First-principles data

Within LDA (SIESTA, on a learned potential's structure, basis: double-ζ polarised, mesh ang: 28, reach ang: 12, transmission mesh ang: 130), a Σ3(112) Ir GB with P inserted in cavity 1 is found to have a GB resistance-area product (RA) of 0.598 fΩ m².

Within BEEF-vdW (VASP, free layers: 3, k points: 16, layers: 6), O/Mo(1 ML)/Au(111) is found to have an adsorption energy of oxygen at a coverage of 1/4 ML of -4.65 eV and a differential O chemisorption energy (1/4 → 1/2 ML) of -4.46 eV.

a Σ17(223) grain boundary in Cu with substitutional S at the loose site was studied in PET-MAD (a learned potential), where its energy of segregation per defect equals 0.0600 eV and its excess volume per unit grain boundary area equals 0.778 Å.

a Σ5(210) grain boundary in Mo was studied in r2SCAN (VASP, on a learned potential's structure, cutoff ev: 450, mesh ang: 45, semicore: True), where its specific grain-boundary energy equals 2.248 J/m2.

carbon in place of germanium at site 11, coordinated to 6 Ti and 2 Si, inside the amorphous Ti0.50(Si,Ge)0.50 layer contacting the Si0.5Ge0.5 substrate (sample 10) was studied in HSE06 (VASP, unrelaxed, k points: 2), where its segregation energy relative to the bulk equals -0.1 eV and its n-SBH change equals 0.000 eV.

Within HSE06, O–Si⁴⁺–O hop of Na in a-SiO2 (model D, site 18, θ(Si–O–Si) = 116°, 148°) is found to have a defect formation energy relative to the atom in c-Si of -2.10 eV, an energy difference for the hop (final minus initial) of 0.430 eV and an E_mig of 3.71 eV.

Within HSE06 (CP2K, on relaxed structures, arrangements: 3), the H jump along the O-Si⁴⁺-O unit at site 20, with Si-O-Si angles of 144° and 132°, in model A of the Si(001)/SiO2 interface strained by +1.0% is found to have a defect formation energy relative to the atom in c-Si of 0.18 eV.

Within HSE06 (CP2K, on relaxed structures), silicon diffusion via Si¹⁺-O-Si⁴⁺ at the model A SiO2/Si(110) interface (across 28, Si-O-Si bond angle 150°) is found to have an E_mig of 2.41 eV.

Within HSE06 (our DFT code, unrelaxed), As substituting for Si in plane 4 (site 6, 4 Si neighbors) at the a-Ti0.50Si0.50/Si interface, wide sample 6 is found to have a segregation energy relative to the bulk of -0.47 eV and an n-SBH change of -0.465 eV.

a Σ5(310) grain boundary in Cu was studied in PET-MAD (a learned potential), where its specific grain-boundary energy equals 0.946 J/m2 and its excess volume per unit grain boundary area equals 0.297 Å.

oxygen adsorbed on a Co bilayer on Cu(111) was studied in the mean of r2SCAN and BEEF-vdW, where its adsorption energy of oxygen at a coverage of 1/4 ML equals -2.64 eV and its ΔE_swap of the top two layers with O adsorbed equals 0.00 eV atom⁻¹.

Within r2SCAN (VASP, relaxed), the Si/amorphous Ti0.50Si0.50 interface (sample 14) with Ga in place of Si at site 3 of layer 2 (neighboring atoms: 2 Ti and 4 Si) is found to have a segregation energy relative to the bulk of -1.36 eV, an n-SBH change of 0.100 eV and a ΔV on dopant incorporation of 0.877 Å³.

the Si⁰–Si²⁺–O diffusion pathway for boron in the +1 charge state at the interface between (001) silicon and SiO2 (model A, entry 47: Si–Si = 2.36 Å, Si–O–Si = 147°) was studied in HSE06 (CP2K, on relaxed structures, arrangements: 3, mesh: 1), where its E_form vs. the atom in crystalline Si and a host of equal charge equals 1.87 eV.

Within the mean of r2SCAN and BEEF-vdW, O/Sc(1 ML)/Zr(0001) is found to have an adsorption energy of oxygen at a coverage of 1/4 ML of -6.16 eV and a ΔE_swap of the top two layers with O adsorbed of 0.48 eV atom⁻¹.

the C-segregated Σ5(310) boundary in W (interstitial position 1) was studied in r2SCAN (VASP, on a learned potential's structure, cutoff ev: 450, mesh ang: 32, semicore: True), where its energy of segregation per defect equals -2.76 eV and its specific grain-boundary energy equals -0.39 J/m2.

Within r²SCAN, Al for Ge in the film (site 1, with 5 Ti and 1 Ge as neighbours) at a contact of amorphous Ti0.50(Si,Ge)0.50 on Si0.5Ge0.5, sample 13 is found to have a ΔV on dopant incorporation of 3.66 Å³, an energy left over after taking out the dopant atom of 0.00 eV and an absolute value of the volume change that persists after the dopant is removed of 0.020 Å³.

Within r2SCAN (VASP, unrelaxed, k points: 4, spin orbit: False), the tin dopant replacing silicon at site 2 of atomic plane 2 (coordinated by 4 Si) at the interface between silicon and amorphous Ti0.33Si0.67, sample 4 is found to have a segregation energy relative to the bulk of -0.02 eV and an n-SBH change of -0.012 eV.

Within r2SCAN (VASP, relaxed, arrangements: 3), the interfacial O-Si⁴⁺-O hop of Ge in Si(110)/SiO2 (model D, site 16, θ(Si-O-Si) = 129°, 152°) is found to have a defect formation energy relative to the atom in c-Si of 3.57 eV.

Within r²SCAN, Se for Ge in plane 3 (site 3, with 3 Ge and 1 Si as neighbours) at a contact of amorphous Ti0.62(Si,Ge)0.38 on Si0.5Ge0.5, sample 4 is found to have a ΔV on dopant incorporation of 1.70 Å³, an energy left over after taking out the dopant atom of 3e-05 eV and an absolute value of the volume change that persists after the dopant is removed of 0.0048 Å³.

a Σ19(116) grain boundary in Mo, second form, with S in hole 2 was studied in r2SCAN (our DFT code, on a learned potential's structure), where its GB resistance-area product (RA) equals 1.164 fΩ m².

chemisorbed O on 1 ML Re/Os(0001) strained by +2% was studied in r2SCAN (our DFT code, free layers: 2, k points: 12, layers: 4), where its adsorption energy of oxygen at a coverage of 1/4 ML equals -3.87 eV.

Within the mean of r2SCAN and BEEF-vdW, the monolayer Pd/Ru(0001) surface with oxygen adsorbed from 1 L of O2 at 700 K is found to have an E_ads of the last O atoms of -0.77 eV and an adsorption energy averaged over all adsorbed O atoms of -0.76 eV.

the Ge jump along O-Sn-O, with Sn replacing Si⁴⁺, at a +2.0%-strained Si(110)/SiO2 interface (model D, around site 16, ∠Si-O-Si = 129° and 152°) was studied in r2SCAN (VASP, relaxed, arrangements: 6, cutoff ev: 600, force limit: 0.015, mesh: 3), where its defect formation energy relative to the atom in c-Si equals 1.15 eV.

Within HSE06 + SOC, As for Si in plane 2 (site 4, with 4 Si as neighbours) at a contact of amorphous Mo0.33Si0.67 on Si, sample 2 is found to have a segregation energy relative to the bulk of -1.09 eV and an n-SBH change of -0.076 eV.

the F-doped W Σ13(510) GB (interstitial site 1) was studied in r2SCAN (CP2K, on a learned potential's structure, mesh ang: 28, transmission mesh ang: 130), where its GB resistance-area product (RA) equals 1.358 fΩ m².

Within r²SCAN, the Ru grain boundary on (11-22) with interstitial hole 1 occupied by S is found to have an energy of segregation per defect of -0.96 eV, a specific grain-boundary energy of 0.14 J/m2, an excess volume per unit grain boundary area of 0.551 Å and a GB resistance-area product (RA) of 0.649 fΩ m².

the S-segregated Σ5(310) boundary in Ir (interstitial position 1) was studied in r²SCAN, where its energy of segregation per defect equals -1.81 eV, its specific grain-boundary energy equals 0.45 J/m2 and its excess volume per unit grain boundary area equals 0.881 Å.

Within HSE06 (VASP, on a learned potential's structure, cutoff ev: 600, fock grid: Normal, mesh: 4), S hopping along Si⁰-Si²⁺-O at a Si(001)/SiO2 interface, model A (entry 30: Si-Si 2.39 Å, Si-O-Si 141°) is found to have an energy difference for the hop (final minus initial) of 1.54 eV.

chemisorbed O on 1 ML Re/W(110) strained by +1% was studied in r2SCAN (our DFT code, free layers: 2, k points: 12, layers: 6, spin orbit: False), where its incremental adsorption energy of O from 1/2 to 1 ML coverage equals -2.95 eV.

CF2 leaving F3Si-CF3 was studied in CCSD(T) (PySCF, basis: def2-TZVPD), where its reaction barrier equals 1.211 eV.

a Σ19(116) grain boundary in Cu with C in hole 1 and C for its roomy atom was studied in r2SCAN (our DFT code, on a learned potential's structure), where its GB resistance-area product (RA) equals 0.397 fΩ m².

oxygen adsorbed on Ni(111) after dosing 50 L O2 at 300 K was studied in kinetic Monte Carlo on r2SCAN (VASP), where its O adatom coverage equals 0.41 ML.